Simulation summary

| Compound | Symmetry | System | Theory | Remark | Result |
|---|---|---|---|---|---|
| Ba3Al2Sn2 | - | (100) film, about 11 Å thick | HSE06 hybrid DFT | - | computed band gap 0.0 eV |
| AlGeTe3 | P-31m | isolated sheet, 1L | r²SCAN+D3(BJ) | - | ionization potential 5.5 eV |
| ScZr4In5 | P4/mmm | neutral carbon at an interstitial site (C_{i}), 40 atoms/cell | DFT (PBEsol) | - | density of states within about 0.4 eV of the Fermi level 0.690 states/eV per atom |
| Cd3Zn5Se4Te4 | R3m | - | vdW-DF3-opt1 | - | computed gap between filled and empty levels 0.000 eV |
| PbGeI4 | C2/m | isolated sheet, 3-layer slab | r²SCAN+rVV10 | - | cleavage energy 0.2 J/m2 |
| Ir3Pt (100) | I4/mmm | thickness t = 5.8 Å | DFT (PBEsol) | - | density of states within about 0.2 eV of the Fermi level 1.373 states/eV per atom |
| HfZr2Cu | P4/mmm | - | MACE-MPA-0 (machine-learned potential) | without LO-TO splitting | highest zone-center phonon 151 cm-1 |
| Ca3Pd2Ga3Ge | P31m | neutral gallium-site vacancy (V_{Ga}), 27-atom simulation cell, with respect to the elemental phases | rev-vdW-DF2 | doubtful: it includes the strain energy of another functional's geometry | formation energy 1.2 eV |